DFT results

According to r2SCAN meta-GGA, the HgNaF3 (11-20) surface (space group R3c) (thickness t = 8.8 Å) has a calculated VBM–CBM gap of 2.67 eV.
At the HSE06@PBE level, a nanosheet of Ga3In3Se4Te2 (space group Cm) (2L) (remark: doubtful) shows an ionization energy of 5.61 eV.
According to PET-OMat-S (machine-learned potential), the (311) surface of Pd2Si (space group Fm-3m) (11.9 Å film) has a surface energy per unit area of 1.40 J m⁻².
At the r2SCAN meta-GGA level, Pu2Ni2Sn (space group P4/mbm) (remark: not the ground state) shows a mean density of states in a window of roughly ±0.2 eV centred on E_F of 1.074 states/eV per atom, a spin polarization near the Fermi level of 60.24 % and a largest local magnetic moment (spin contribution) of 4.737 μ_B.
According to HSEsol, the CoIrRu2 (11-20) surface (space group P-6m2) (thickness t = 4.0 Å) has a work function φ of 4.78 eV.
According to r2SCAN meta-GGA, a neutral H interstitial (H_i) in Sn2Mo (space group I4/mcm) (supercell of 24 atoms) has a mean density of states in a window of roughly ±0.4 eV centred on E_F of 0.407 states/eV per atom.
At the vdW-DF-C09 level, neutral antisite Sn on the S sublattice (Sn_S) (site 2 of 6) in SnHfS3Te (space group Cm) (relative to the pure elements, supercell of 24 atoms) (remark: doubtful: it includes the strain energy of another functional's geometry) shows a formation enthalpy of 1.32 eV.
At the r2SCAN+D3(BJ) level, neutral antisite Ga on the Se sublattice (Ga_Se) (site 3 of 4) in a sheet of GaIn7Se8 (supercell of 32 atoms) (remark: doubtful) shows a work function φ of 5.36 eV.
At the GAM level, SmOF (space group Pnma) shows a largest local magnetic moment (spin contribution) of 5.269 μ_B.
According to r2SCAN+rVV10, the MnTa2 (001) surface (space group I4/mmm) (thickness t = 14.5 Å) has a mean density of states in a window of roughly ±0.2 eV centred on E_F of 0.658 states/eV per atom.
At the HSE06 hybrid DFT level, the HgCd2SSe2 (010) surface (space group Cmc21) (thickness t = 7.4 Å) shows a mean distance to the closest neighbouring atom of 2.526 Å, a height difference between the highest and lowest nuclei in the film of 5.572 Å and a smallest interatomic separation of 2.415 Å.
At the DFT (PBEsol) level, a neutral Cl interstitial in CsCu2Cl2I (space group P21/m) (24-atom cell, from the pure elements) (remark: doubtful) shows a formation enthalpy of 0.10 eV.
At the r2SCAN meta-GGA level, the SnGaBaSb3 (010) surface (space group P21/m) (thickness t = 9.0 Å) shows an electron affinity χ of 4.01 eV.
According to DFT (PBEsol), Pt2Co3Fe5 (space group P4/mmm) has a lowest Γ-point phonon frequency excluding acoustic modes (imaginary reported as negative) of 60.68 cm-1.
At the PET-MAD-S 1.6 (machine-learned potential) level, Cd2MgS2Te (space group P3m1) shows a ΔH_f of -0.94 eV/atom.
According to DFT (PBEsol), neutral antisite Ir on the Cu sublattice (Ir_Cu) in Cu3IrMg2 (space group R-3m) (supercell of 24 atoms) has a mean density of states in a window of roughly ±0.4 eV centred on E_F of 0.487 states/eV per atom.